DFT results

[PBE] Hf2Ir2Sn in P3m1, no. 156: density = 14.30 g cm⁻³, signed distance to the hull of all other phases (positive above) = 27 meV per atom, E_coh per atom = 6.90 eV per atom
[r2SCAN] M'-GdTaO4: density = 8.81 g cm⁻³, signed distance to the hull of all other phases (positive above) = -63 meV per atom, E_coh per atom = 7.40 eV per atom
[r2SCAN+rVV10] GeHCl3 in Pnma, no. 62: density = 2.51 g cm⁻³, signed distance to the hull of all other phases (positive above) = -7 meV per atom, E_coh per atom = 2.94 eV per atom
[r2SCAN] LaSiP3 in P21/c: density = 3.90 g cm⁻³, signed distance to the hull of all other phases (positive above) = 5 meV per atom, E_coh per atom = 4.62 eV per atom
[r2SCAN+rVV10] CsLiPbO3 in P2_1/m, no. 11: density = 6.55 g cm⁻³, signed distance to the hull of all other phases (positive above) = 7 meV per atom, E_coh per atom = 3.86 eV per atom
[r2SCAN+rVV10] KCu5S3 in Pmma: density = 4.88 g cm⁻³, E_coh per atom = 3.87 eV per atom
[PBE] EuReMnB6 in Imm2, no. 44: density = 8.69 g cm⁻³, signed distance to the hull of all other phases (positive above) = 18 meV per atom, E_coh per atom = 6.13 eV per atom, N(EF) = 0.39 per eV per atom
[PBE] Eu2RhIr in Amm2, no. 38: density = 9.81 g cm⁻³, signed distance to the hull of all other phases (positive above) = 94 meV per atom, E_coh per atom = 4.60 eV per atom, N(EF) = 1.76 per eV per atom